Calculated properties

When an ultrathin sheet of SSe3SnZr is calculated with HSE06 (remark: doubtful: it includes the strain energy of another functional's geometry), the alloy formation energy referenced to the corresponding ZrSnS4 and ZrSnSe4 sheets is -7.234 meV/atom. We ran PET-MAD-S 1.6 (machine-learned potential) on a sheet of Zr2Sn2Se5S3 and found that its alloy formation energy referenced to the corresponding ZrSnS4 and ZrSnSe4 sheets is -4.346 meV/atom.